PBE gives HfMoN2 (space group #187) a K_0 of 289 GPa. rev-vdW-DF2 predicts that TaMoSe4 (space group #187) has an enthalpy of formation of -0.73 eV atom⁻¹. PBEsol gives ordered Ba0.5Sr0.5Si2 (space group #119) ((001) plane strained biaxially by +1.5%) a cell volume per atom of 24.0 Å³/atom. GFN1-xTB (tight binding) gives ordered In0.75Ga0.25P0.75As0.25 (space group #160) ((0001) plane strained biaxially by -1%) a cell volume per atom of 25.3 Å³/atom. PBEsol predicts that AuTlTe2 (space group #119) ((001) plane strained biaxially by -2.25%) has a lowest optical-branch frequency at the BZ center (negative for an imaginary mode) of 40.48 cm-1. PBE+D3(BJ) predicts that Sn2S3Se (space group P3m1) has an enthalpy of formation of -0.48 eV atom⁻¹. PBEsol predicts that Sr2TiSnO6 (space group #225) has a crystal density of 5.764 g/cm³, a mean NN distance of 2.126 Å, a lattice parameter a of 7.961 Å and an average distance from the Sr site to its 12 nearest neighbors of 2.815 Å. PBE predicts that TaVSi4 (space group #3) has a lattice parameter a of 4.679 Å, a lattice constant b of 12.99 Å, a cell length c of 4.700 Å and a conventional unit cell angle β of 119.6 °. r2SCAN+D3(BJ)-ATM gives SbI3Cl8 (space group #2) (remark: without LO-TO splitting) a highest-frequency Γ mode without LO–TO splitting of 356 cm-1. WC predicts that Co2CuAl (space group #187) has a cell volume per atom of 11.4 Å³/atom. PBE+U gives CuCoMnF6 (space group #163) a cell volume per atom of 12.3 Å³/atom. GLLB-SC predicts that an ultrathin sheet of ordered InSe0.75S0.25 has a calculated lowest direct bandgap of 2.642 eV. PBE gives BaNa2S2 (space group #164) a Debye characteristic temperature from elastic data of 286.9 K. PBEsol gives PtNi3Ge4 (space group Pm) an enthalpy of formation of -0.40 eV atom⁻¹. LDA predicts that CdCuO2 (space group #156) (remark: doubtful: it includes the strain energy of another functional's geometry) has an enthalpy of formation of -0.90 eV atom⁻¹. PBEsol predicts that ordered MgSn0.5Si0.5N2 (space group #82) has an enthalpy of formation of -0.85 eV atom⁻¹.